Q: What does HSE06 with spin–orbit coupling give for holes in the valence band of Sn2IF3 (No. 63)?
A: The S (300 K, doping 1e+18 cm⁻³) is 457 uV/K, the S (300 K, doping 1e+19 cm⁻³) is 264 uV/K, the S (300 K, doping 1e+20 cm⁻³) is 105 uV/K and the S (300 K, doping 1e+21 cm⁻³) is 77 uV/K.

Task: estimate the r²SCAN result for potassium zirconate (K2ZrO3) (No. 62).
Answer: static dielectric constant κ 8.6

Q: What does r2SCAN with spin–orbit coupling give for holes in the valence band of BaScF5 (No. 15) (remark: The holes are so heavy that they may hop rather than move in bands, which the calculation assumes)?
A: The S (600 K, doping 1e+18 cm⁻³) is 885 uV/K, the S (600 K, doping 1e+19 cm⁻³) is 686 uV/K, the S (600 K, doping 1e+20 cm⁻³) is 488 uV/K and the S (600 K, doping 1e+21 cm⁻³) is 291 uV/K.

Task: estimate the r2SCAN with spin–orbit coupling result for holes in Ba4Nb2O9 (P63/m) (remark: The holes are so heavy that they may hop rather than move in bands, which the calculation assumes).
Answer: S (300 K, doping 1e+18 cm⁻³) 764 uV/K, S (300 K, doping 1e+19 cm⁻³) 566 uV/K, S (300 K, doping 1e+20 cm⁻³) 367 uV/K and S (300 K, doping 1e+21 cm⁻³) 167 uV/K

Task: estimate the r2SCAN+rVV10 and r2SCAN result for YInSeS (No. 187).
Answer: electron polaron coupling constant α 1.61, e⁻ polaron binding energy 37 meV, m*_pol (electron) 0.65 m₀, valence-band Fröhlich constant 1.27, hole polaron binding energy 29 meV and m_pol (holes) 0.36 m₀

Q: What does r²SCAN give for Sr2NbN3 (C2/c) (at 300 K)?
A: The a-axis phonon thermal conductivity κ_ph is 2.5 W/m-K, the κ_ph ∥ b is 2.1 W/m-K and the lattice thermal conductivity along the c axis is 2.1 W/m-K.

Task: estimate the r²SCAN result for MgAgAs-type TiPtGe.
Answer: c_v at 298 K 0.219 J g⁻¹ K⁻¹

Q: What does r2SCAN with spin–orbit coupling give for electrons in NaHF2 (R-3m)?
A: The S (600 K, doping 1e+18 cm⁻³) is -523 uV/K, the S (600 K, doping 1e+19 cm⁻³) is -327 uV/K and the S (600 K, doping 1e+20 cm⁻³) is -146 uV/K.